DFT results

transition-state theory with Eckart tunneling on PBE0-D3(BJ)//ωB97X-D3(BJ) run on gas-phase conversion of Si(CH3)2(OH)2 to Si(CH3)(OH)3 via protonolysis by H2O with release of CH4 (remark: the same calculation in ωB97M-V missed its lab check on rates) finished: base-10 logarithm of the limiting high-pressure rate constant k∞ in cm³ molecule⁻¹ s⁻¹ at 100 °C = -36.6, base-10 logarithm of the limiting high-pressure rate constant k∞ in cm³ molecule⁻¹ s⁻¹ at 200 °C = -32.1, base-10 logarithm of the limiting high-pressure rate constant k∞ in cm³ molecule⁻¹ s⁻¹ at 300 °C = -29.0, base-10 logarithm of the limiting high-pressure rate constant k∞ in cm³ molecule⁻¹ s⁻¹ at 400 °C = -26.9
HSE06 on r2SCAN geometries run on glassy In2O3, In atom (bonded to 6 O at 2.05 to 2.36 Å), defect-free, melt-quenched sample 6 (remark: such values missed their lab check, which had only other elements; a learned potential made the glass) finished: nuclear quadrupole interaction constant C_Q(¹¹⁵In) = 222 MHz
HISS run on interface model 2 of SiO2 on Si(001), Si dangling bond (backed by three Si, a model of the Pb1 centre) with added H near the interface, 1.1 Å deep in Si, measured from interface 2 (remark: one site in one model; shallow levels aren't counted; a lower structure may be missing) finished: single stable charge state over the full range of EF in the Si gap = 0.00 e
r2SCAN+rVV10 run on otherwise hydrogen-covered germanium (001)-(2×1) surface, reaction AsH2* + H* → AsH* + H2(g) (elimination from an adsorbed fragment; the group's H leaves with the other site's H) at the two atoms of one dimer (Ge-AsH2 and Ge-H), cell cross-section 2.56 nm² parallel to the surface (remark: the path's product lies well above the lowest) finished: change in the reaction energy on including ZPE, with the products fully separated = -0.16 eV
HSE run on AsGa, H_i-B_Ga, charge 0, spin 1/2, about C3v symmetry, nucleus: B with 1 H at 1.23 Å and 3 As at 2.12 Å, part of the defect, 3.25 Å from the atom with the most spin finished: ¹¹B quadrupolar coupling constant CQ = -1.35 MHz, EFG asymmetry parameter η = 0.00, Voronoi atomic spin population ρ = 0.111 electrons, local s-channel spin population (PAW-sphere projection) = 0.022 electrons, p-projected spin magnetization within the atom's PAW sphere = 0.086 electrons
r2SCAN+rVV10 run on Si at the Se site of monolayer PdSe2 in the pentagonal phase (free-standing) (remark: such values missed their lab check) finished: (−/0) level relative to the valence band maximum = 1.73 eV, (−/0) level's depth below the conduction band minimum = -0.12 eV, CTL (0/-1) w.r.t. vacuum = -3.89 eV
harmonic transition-state theory on RPBE//rev-vdW-DF2 run on the reaction Ir(C2H4)2(Cp)* → Ir(C2H4)(Cp)* + C2H4* on Ir(111) precovered with 5.0 O per nm², 1.61 nm² cell (remark: any barrier to entering the layer is left out; may be too fast, as any rise to the separated fragments isn't counted) finished: decadic logarithm of the reactive sticking coefficient at 300 °C in the absence of blocking by the layer = -19.1
r2SCAN-D4//ωB97X-D3(BJ) run on gas-phase dissociation NiCl2(tmeda) → NiCl2 + tmeda, tmeda: tetramethylethylenediamine (remark: not checked against measurements) finished: bond dissociation energy at 0 K = 2.32 eV
PBEsol ΔSCF on r2SCAN+rVV10 geometries run on OH-terminated amorphous HfO2 (6.7 OH nm⁻²), C atom (in a molecule with no bond to the surface; bonded to H and 2 C; one of 2 alike) of intact adsorbed thiophene, adsorbed at a surface density of 0.84 × 10¹⁴ per cm² (remark: not checked against measurements; one small patch, and a learned potential made the glass) finished: core-level C 1s binding-energy shift (relative to C bonded to H and 2 C in gaseous thiophene) = -1.09 eV
HSE06 on r2SCAN+rVV10 geometries run on Be-Hf co-doped wurtzite GaN with 8.33% Be and 8.33% Hf on the cation sites, σ = 0, Ga40Be4Hf4N48 SQS (one configuration), homogeneous P reversal, wurtzite → h-BN-like → inverted wurtzite (remark: not checked against measurements) finished: energy barrier for polarization reversal = 363.8 meV per formula unit
r2SCAN on r2SCAN+rVV10 geometries run on α-cristobalite SiO2(101) slab with single (Q3) silanols at a coverage of 4.9 nm⁻², C atom (in C8H19HfN2O2; bonded to 3 H and C; C-C 1.49 Å) of the adsorbed product of the step O-Hf(NEtMe)3* + AcOH → O-Hf(NEtMe)2(OAc)* + HNEtMe (earlier: Hf(NEtMe)4 binds at O-H and loses NEtMe as HNEtMe), adsorbed at a surface density of 0.61 × 10¹⁴ per cm² (remark: the product may have lower forms) finished: ground-state partial charge on C from Bader analysis = 0.00 e, q_Bader(C) with the core hole (hole charge included) = -1.10 e, change in adsorbate Bader electron population from the ground state to the core-hole state (overestimates electron transfer) = 0.06
r²SCAN run on amorphous ternary oxide containing gallium and zinc in a mole ratio of 5 to 1, Ga atom (bonded to 4 O; 3.05 Å from the defect) at interstitial H (charge -1; as a hydroxyl; nearest metals Zn at 2.5 Å, Ga at 2.5 Å, Zn at 2.6 Å, Ga at 2.8 Å and Ga at 3.0 Å) (remark: such values missed their lab check; a learned potential made the glass; metals trap two of the electrons) finished: ⁷¹Ga quadrupolar coupling constant C_Q = -19.0 MHz, EFG asymmetry parameter η = 0.66